interstitially incorporated Ni in amorphous Zr2Al2O7 (EF = E_CBM − Eg/2) was studied in HSE06 on r2SCAN geometries (remark: not checked against measurements; a learned potential made the glass), where its preferred charge state equals 2 e. the reaction Al(CH3)3* → Al(CH3)2* + CH3* on Al-terminated RuAl(100) precovered with 3.1 (Cp) per nm² (1.61 nm² of surface per periodic cell) was studied in harmonic transition-state theory on r2SCAN+rVV10//rev-vdW-DF2 (remark: the same calculation in rev-vdW-DF2 missed its lab check on clean surfaces' barriers; the barrier may be far too high, as the path may not begin at the reactant's lowest pose), where its log10 of the rate constant of the forward reaction in s⁻¹ at 200 °C equals -8.6, its log10 of the rate constant of the forward reaction in s⁻¹ at 300 °C equals -5.4, its log10 of the rate constant of the forward reaction in s⁻¹ at 400 °C equals -3.1 and its log10(reaction probability per collision from the gas) at 300 °C, site blocking by the layer ignored equals -16.7. the gas-phase exchange PtH(CH3)(cod) + SiH4 = PtH2(cod) + SiH3CH3 (cod: 1,5-cyclooctadiene) was studied in ωB97M-V//ωB97X-D3(BJ) (remark: not checked against measurements), where its enthalpy of reaction at 298 K equals -42.7 kJ mol⁻¹, its ΔGr at 1 bar and 100 °C equals -46.7 kJ mol⁻¹, its ΔGr at 1 bar and 200 °C equals -48.1 kJ mol⁻¹, its ΔGr at 1 bar and 300 °C equals -49.5 kJ mol⁻¹ and its ΔGr at 1 bar and 400 °C equals -50.9 kJ mol⁻¹. CO on an otherwise clean Ni(100) surface (adsorbed as the whole molecule, 1.04 per square nanometre) was studied in vdW-DF2 (remark: the same calculation in r2SCAN+rVV10 missed its lab check), where its adsorption energy E_ads (negative = exothermic) equals -1.16 eV.